DFT results

[PBEsol on r2SCAN geometries] TaN(001)/m-HfO₂(001)/TaN(001) stack, model's only O atom bonded to two Hf in the monoclinic HfO2(001) in a stack (remark: atoms' shifts narrowly missed their lab check; one small model of the interface; the stack has a lower, rebuilt form; the shift's zero is unsure by a few tenths of an eV): initial-state O 1s binding-energy shift (relative to the mean line 3 to 5.5 Å from the metal in the monoclinic HfO2(001)) = -0.76 eV
[r2SCAN] amorphous InGaZnO4 (cooled at 3 K/ps), O atom (bonded to 2 In and 1 Zn; 3.86 Å from the defect) at an O vacancy holding one H (charge -1; as H on metal; the missing O was bonded to 2 Ga and 1 Zn; nearest metals Ga at 1.6 Å, Zn at 1.7 Å, Ga at 2.1 Å, Ga at 3.1 Å and Zn at 3.5 Å) (remark: not checked against measurements; a learned potential made the glass; it may ionize in a larger cell; metals trap two of the electrons, and in HSE06 such forms are almost never as stable as charge +1; without the cell's charged background, about 0.2 eV higher per unit of positive charge; with the core hole its sign may differ): O 1s BE shift (initial state only) vs. mean O BE of the defect-free film = -0.38 eV, initial-state ΔBE(O 1s) vs. the same atom without the defect = -0.02 eV
[r2SCAN] amorphous In-Zn-O with In:Zn = 1:3, O atom (bonded to 1 In and 3 Zn; 2.64 Å from the defect) at an O vacancy holding one H (charge -1; as H on metal; the missing O was bonded to 1 In and 3 Zn; nearest metals Zn at 2.0 Å, Zn at 2.1 Å, Zn at 2.4 Å, In at 2.5 Å and Zn at 3.1 Å) (remark: not checked against measurements; a learned potential made the glass; it may ionize in a larger cell; metals trap two of the electrons, and in HSE06 such forms are almost never as stable as charge +1; includes a lasting rearrangement of the glass; without the cell's charged background, about 0.2 eV higher per unit of positive charge; with the core hole its sign may differ): O 1s BE shift (initial state only) vs. mean O BE of the defect-free film = -0.15 eV, initial-state ΔBE(O 1s) vs. the same atom without the defect = 0.38 eV
[r2SCAN] amorphous In-Ga-Zn oxide (In:Ga:Zn = 3:1:2), O atom (bonded to 2 In and 2 Zn; 3.41 Å from the defect) at interstitial H (charge -1; as a hydroxyl; nearest metals Zn at 2.5 Å, Ga at 2.9 Å, In at 2.9 Å, Ga at 2.9 Å and In at 3.0 Å) (remark: not checked against measurements; a learned potential made the glass; it may ionize in a larger cell; metals trap two of the electrons, and in HSE06 such forms are almost never as stable as charge +1; without the cell's charged background, about 0.2 eV higher per unit of positive charge; with the core hole its sign may differ): O 1s BE shift (initial state only) vs. mean O BE of the defect-free film = 0.33 eV, initial-state ΔBE(O 1s) vs. the same atom without the defect = 0.19 eV
[r2SCAN] non-crystalline Ga₂O₃, O atom (bonded to 3 Ga; 2.43 Å from the defect) at an O vacancy holding two H (charge 0; as two H on metals; the missing O was bonded to 4 Ga; nearest metals Ga at 1.8 Å, Ga at 2.1 Å, Ga at 2.2 Å, Ga at 2.3 Å and Ga at 3.2 Å) (remark: not checked against measurements; a learned potential made the glass; with the core hole its sign may differ): O 1s BE shift (initial state only) vs. mean O BE of the defect-free film = 0.19 eV, initial-state ΔBE(O 1s) vs. the same atom without the defect = 0.40 eV
[r2SCAN] a-In–Ga–Zn–O with cation ratio In:Ga:Zn = 3:1:1, O atom (bonded to 2 In and 1 Ga; 3.68 Å from the defect) at interstitial H (charge -1; as a hydroxyl; nearest metals In at 2.5 Å, In at 2.6 Å, In at 2.7 Å, Zn at 2.8 Å and In at 2.8 Å) (remark: not checked against measurements; a learned potential made the glass; metals trap two of the electrons, and in HSE06 such forms are almost never as stable as charge +1; includes a lasting rearrangement of the glass; without the cell's charged background, about 0.2 eV higher per unit of positive charge; with the core hole its sign may differ): O 1s BE shift (initial state only) vs. mean O BE of the defect-free film = -0.03 eV, initial-state ΔBE(O 1s) vs. the same atom without the defect = -0.08 eV
[r2SCAN] a-In–Ga–Zn–O with cation ratio In:Ga:Zn = 2:3:1, O atom (bonded to 2 Ga and 1 Zn; 1.96 Å from the defect) at interstitial H (charge +1; as a hydroxyl; nearest metals Ga at 2.4 Å, Ga at 2.7 Å, In at 2.7 Å, Zn at 2.8 Å and Ga at 2.9 Å) (remark: not checked against measurements; a learned potential made the glass; without the cell's charged background, about 0.2 eV higher per unit of positive charge; with the core hole its sign may differ): O 1s BE shift (initial state only) vs. mean O BE of the defect-free film = -0.06 eV, initial-state ΔBE(O 1s) vs. the same atom without the defect = 0.29 eV
[r2SCAN] amorphous Ga-Zn-O with Ga:Zn = 2:1, O atom (bonded to 2 Ga and 2 Zn; 3.55 Å from the defect) at interstitial H (charge +1; as a hydroxyl; nearest metals Ga at 2.4 Å, Ga at 2.5 Å, Zn at 2.8 Å, Zn at 2.9 Å and Zn at 3.3 Å) (remark: not checked against measurements; a learned potential made the glass; includes a lasting rearrangement of the glass; without the cell's charged background, about 0.2 eV higher per unit of positive charge; with the core hole its sign may differ): O 1s BE shift (initial state only) vs. mean O BE of the defect-free film = 0.49 eV, initial-state ΔBE(O 1s) vs. the same atom without the defect = -0.27 eV